Simulation summary

[DFT-HSE06] monoclinic ZrO2, pair made of substitutional Al on the Zr site and a H interstitial defect, charge -1, spin 1/2, about C1 symmetry, nucleus: Zr with 7 O at 2.08 to 2.41 Å, with the most spin (remark: not checked against measurements; this charge is never the stable one): quadrupolar coupling constant of ⁹¹Zr = -32.6 MHz, electric field gradient asymmetry parameter = 0.84
[r2SCAN on HSE06 geometries] ZrHfO4 (#7), pair made of substitutional La on the Zr site and substitutional Sr on the Hf site, polar orthorhombic phase, Hf and Zr in alternate (001) planes, charge 0, spin 1/2, about C1 symmetry, nucleus: Zr with 7 O at 2.11 to 2.19 Å, 2.14 Å from the atom with the most spin (remark: the defect's images may have set the spin's place): quadrupolar coupling constant of ⁹¹Zr = 9.67 MHz, Voronoi atomic spin population ρ = -0.007 electrons